When beta-lithium beryllium silicate is calculated with DFT-r2SCAN, the net moment is 0.00 μB per atom.
We ran DFT-r2SCAN on TlScS2 in #166 and found that its energy of formation is -1.60 eV per atom.